DFT results

Crystal & Space group & Case & Method & Result \\
\hline
MoZrN & Pmn2_1 & fixed TiMoN cell & r2SCAN+SOC & near-Fermi-level density of states (DOS, window half-width ≈ 0.2 eV) 0.454 states/eV per atom \\
ZnTiZr & I4mm & - & DFT (PBEsol) & near-Fermi-level density of states (DOS, window half-width ≈ 0.2 eV) 1.121 states/eV per atom; mean magnitude of the group velocity on the Fermi surface 2.755 10⁵ m/s \\
MoSi2 & P6_222 & fixed CrSi2 cell & DFT (PBEsol) & near-Fermi-level density of states (DOS, window half-width ≈ 0.2 eV) 0.025 states/eV per atom \\
SnCoCuAu & P3m1 & pressurized to 15 GPa & vdW-DF3-opt1 & near-Fermi-level density of states (DOS, window half-width ≈ 0.2 eV) 0.580 states/eV per atom; mean magnitude of the group velocity on the Fermi surface 3.815 10⁵ m/s \\